| formula | space group | theory | E_form [eV atom⁻¹] |
|---|---|---|---|
| ordered Mg0.625Cd0.375S | P-42m, tetragonal | PET-MAD-S 1.6 (machine-learned potential) | -1.4 |
| InGaAl2S6 | R3 | DFT (PBE) | -0.7 |